Simulation summary

When Ti5Sn3 on Ge(110) is calculated with r2SCAN with HSE06 band edges (remark: this method failed its lab check), the Schottky barrier to the conduction band is 0.51 eV and the Schottky barrier to the valence band is 0.15 eV. When Pnma Nb2C(100) on P3221 SiO2(10-10) is calculated with r2SCAN+rVV10 with HSE06 band edges (remark: this method failed a lab check: a barrier's change between two metals on one substrate), the Schottky barrier to the conduction band is 2.05 eV and the Schottky barrier to the valence band is 5.82 eV. When the AlZr/a-HfO2 interface is calculated with DFT-r2SCAN (remark: a learned potential made the glass), the vacuum work function of the electrode cleaved from the insulator is 3.674 eV and the unrelaxed W_ad is 2.404 J m⁻². We ran r2SCAN+rVV10 on I-42d MgGeP2(110) on F-43m AlP(110) (remark: not checked against measurements) and found that its ΔE_v (MgGeP2 relative to AlP) is 0.21 eV and its ΔE_c (MgGeP2 relative to AlP) is 0.01 eV. We ran r2SCAN+rVV10 with HSE06 band edges on InSe(0001) [P-6m2] on Rb2HgO2(001) [I4/mmm] and found that its ΔE_v (InSe relative to Rb2HgO2) is -0.60 eV and its ΔE_c (InSe relative to Rb2HgO2) is -2.89 eV. We ran r2SCAN+rVV10 on Ta2AlC(0001) [P6_3/mmc]/ZrGeTe4(010) [Cmc2_1] and found that its shortest nearest-neighbour distance across the interface is 2.65 Å and its dipole potential step across the interface is 0.75 eV. We ran r2SCAN+rVV10 on Bi4Se3(0001) [R-3m]/VH2(111) [Fm-3m] and found that its work of separation is 0.60 J m⁻², its shortest nearest-neighbour distance across the interface is 2.59 Å and its contact potential difference is 0.08 eV. We ran DFT-r2SCAN on TiAl3 deposited on GaN(000-1) and found that its specific interface energy γ_i is -1.17 J m⁻². We ran r2SCAN+rVV10 on TiAl(101) on Mo2N(101) and found that its interface spacing is 1.15 Å. We ran r2SCAN+rVV10 on P63/mmc Zr2N2S(0001) on C2/m BaBiO3(20-1) and found that its work of separation is 0.86 J m⁻², its shortest nearest-neighbour distance across the interface is 1.98 Å and its dipole potential step across the interface is 2.68 eV. We ran r2SCAN+rVV10 on bilayer Bi2SeS2 and found that its layer-breathing force constant per unit area (K_z) is 38.8 GPa/nm, its interlayer sliding stiffness is 17.3 GPa/nm and its interlayer gap d_gap (nucleus to nucleus) is 2.747 Å. We ran r2SCAN+rVV10 on TiN(100) [Fm-3m]/K3OI(110) [Pm-3m] and found that its shortest nearest-neighbour distance across the interface is 2.81 Å and its dipole potential step across the interface is 1.41 eV. We ran HSE06+SOC on the In0.6875Al0.125Ga0.1875As/InGaAs (In content 68.75%) heterojunction, strained to In0.6875Ga0.3125As (001) and found that its ΔE_c (In0.6875Ga0.3125As relative to In0.6875Al0.125Ga0.1875As) is -0.159 eV, its ΔE_v (In0.6875Al0.125Ga0.1875As relative to In0.6875Ga0.3125As) is -0.070 eV, its calculated E_g(In0.6875Al0.125Ga0.1875As) is 0.687 eV and its calculated E_g(In0.6875Ga0.3125As) is 0.457 eV. We ran r2SCAN+rVV10 on PdCu3(111) [Pm-3m]/LiRhO2(0001) [R-3m] and found that its shortest nearest-neighbour distance across the interface is 2.47 Å and its dipole potential step across the interface is 2.22 eV. When Al on H-terminated diamond(111) is calculated with DFT-r2SCAN, the specific interface energy γ_i is -0.07 J m⁻². When C49-TiSi2 deposited on SiGe(110) is calculated with r2SCAN with HSE06 band edges, the Schottky barrier to the conduction band is 0.58 eV and the Schottky barrier to the valence band is 0.45 eV.